{"formula": "La2Sc3Ga2N7", "sg": "I4mm", "xc": "GGA-PBEsol", "atomic volume [Å³ per atom]": 13.0}
{"formula": "Sc2GeSe", "sg": "P3m1", "xc": "OFR2", "density of states N(E) averaged over approximately E_F ± 0.2 eV [states/eV per atom]": 0.533}
{"formula": "Mn4FePtNi4", "sg": "P4/m", "xc": "HISS", "remark": "doubtful: it relaxed to a cell whose proportions differ from the given one's by over 8%", "density of states N(E) averaged over approximately E_F ± 0.2 eV [states/eV per atom]": 0.247, "spin polarisation in the vicinity of the Fermi level [%]": 1.51, "maximum site-projected spin moment [μ_B]": 4.293}
{"formula": "PdIn", "sg": "P6/mmm", "xc": "SCAN+rVV10", "atomic volume [Å³ per atom]": 20.0}
{"formula": "SrAg2SnS4", "sg": "I222", "case": "-1.6% [010] uniaxial strain", "xc": "HSE", "longest Sr–X distance (X = first-shell neighbor) [Å]": 3.310}
{"formula": "Sn3Pb4SeTe6", "sg": "C2/m", "xc": "PET-OMat-S (machine-learned potential)", "atomic volume [Å³ per atom]": 33.7}
{"formula": "CrAu2Ni", "sg": "I-4m2", "case": "-3.6% [110] uniaxial strain", "xc": "GGA-PBEsol", "a-axis length [Å]": 3.761, "cell length c [Å]": 8.047, "mass density [g/cm^3]": 14.74, "average nearest-neighbor distance ⟨d_NN⟩ [Å]": 2.607, "shortest bond length from Au to its first coordination sphere [Å]": 2.607, "longest Au–X distance (X = first-shell neighbor) [Å]": 2.754}
{"formula": "Mg5Zr4", "sg": "I4/mmm", "case": "(110) biaxial strain, ε = +2%", "xc": "HSE", "density of states N(E) averaged over approximately E_F ± 0.2 eV [states/eV per atom]": 0.474, "E_strain [meV per atom]": 4.966, "mean in-plane stress σ_∥ (positive = tensile) [GPa]": 1.676}
{"formula": "FeCoNi2", "sg": "Imm2", "xc": "PET-OMat-S (machine-learned potential)", "lowest Γ-point phonon frequency excluding acoustic modes (imaginary reported as negative) [1/cm]": 153.2}
{"formula": "Zn2Si2PSb2As", "sg": "P1", "xc": "HSE", "atomic volume [Å³ per atom]": 23.7}
{"formula": "HfSnS2Se2", "sg": "P-3m1", "xc": "PET-OMat-S+D3(BJ) (machine-learned potential)", "remark": "without LO-TO splitting", "highest-frequency Γ mode without LO–TO splitting [1/cm]": 335}
{"formula": "Ga7P5Sb2", "sg": "R3m", "case": "+1.5% equibiaxial strain in (10-10), other strain components zero", "xc": "SevenNet-l3i5 (machine-learned potential)", "E_strain [meV per atom]": 4.605, "mean in-plane stress σ_∥ (positive = tensile) [GPa]": 2.061}
{"formula": "LuScSi", "sg": "I4/mmm", "case": "(001) biaxial strain, ε = -3%", "xc": "HSE", "density of states N(E) averaged over approximately E_F ± 0.2 eV [states/eV per atom]": 0.654}
{"formula": "PbGe3Te4", "sg": "Pm-3m", "xc": "GGA-PBEsol", "atomic volume [Å³ per atom]": 27.8}
{"formula": "TiV3In2Ge2", "sg": "P3m1", "xc": "LDA", "atomic volume [Å³ per atom]": 16.8}
{"formula": "rock-salt CeS", "xc": "GGA-PBEsol", "second-order elastic constant C44 [GPa]": 28.72, "Voigt-Reuss-Hill Poisson ratio ν_VRH": 0.267, "longitudinal sound speed in the polycrystalline material [km s⁻¹]": 5.163, "shear sound speed (polycrystalline) [km s⁻¹]": 2.909, "Θ_D (elastic) [K]": 344.3}